Mn2AgAl3 (P4/mmm) by DFT (PBEsol) → incompressibility 129 GPa
Sr2Au2CoO2Se2 (I4/mmm) by SevenNet-l3i5 (machine-learned potential) → wavenumber of the lowest-lying optical phonon at the Brillouin zone centre (negative if imaginary) -136.9 cm⁻¹
MgAl2SiO6 (P-3m1) by rev-vdW-DF2 → E_f -2.86 eV per atom
Ca2Cr2N3 (C2/m) by DFT (PBEsol) → calculated VBM–CBM gap 0.00 eV